Ag1 Ni1 O6 Pt2 (space group Pbam) by the learned potential PET-OMATPES, at its own relaxed structure and not DFT's → volume after relaxation with a machine learning potential 11.38 Å^3/atom, MLIP formation energy (MLIP-relaxed structures) -0.585 eV atom⁻¹, ΔE_MLIP vs. competing phases (all phases MLIP-relaxed) 78 meV atom⁻¹
Hf5Sn2Te2Se10 (space group Pm), no spin by r2SCAN+rVV10 → atomic volume 27.5 Å^3/atom
Cs2KYF6 (space group Fm-3m) by r2SCAN → incompressibility 34 GPa
Fe1 Mn1 Sn4 (space group I422) by r2SCAN → D_calc 8.10 g/cm³, decomposition energy (negative if stable) 88 meV atom⁻¹, cohesive energy per atom 3.42 eV atom⁻¹, electronic DOS g(EF) 0.46 per eV per atom
As1 Cs1 S2 (space group Cc) by r2SCAN with spin-orbit coupling → valley splitting at the valence band maximum (r2SCAN) 10 meV
Cs2 Rb2 Sn9 (space group Imm2) by PBE → computed minimum direct energy gap 1.33 eV
TlI (space group R3m) by r2SCAN+rVV10 → D_calc 6.13 g/cm³, decomposition energy (negative if stable) 112 meV atom⁻¹, cohesive energy per atom 2.52 eV atom⁻¹; vs lab value: TlI (Cmcm): cohesive energy 425 kJ/mol, or 2.2 eV per atom (heats of formation); TlI (phase not stated): density 7.3 g/cm³ (one of two forms listed, form not named)
Ge1 Rh1 Th1 (space group I4_1md) by PBEsol → total magnetic moment per atom 0.00 μ_B/atom